{"compound": "a free-standing (-111) film of 3 cation layers cut from monoclinic (P21/c) HfO2", "system": "with 4 × (O replaced by 2 F) on each face per 44 Å² cell", "method": "r2SCAN+rVV10", "remark": "not checked against measurements", "longitudinal surface stress along the 6.69 Å edge of the surface cell (negative if compressive) [N/m]": -0.13, "surface stress τ transverse to the 6.69 Å unit-cell edge (τ > 0 tensile) [N/m]": -1.30, "unsigned shear surface stress along the cell's 6.69 Å side [N/m]": 0.58}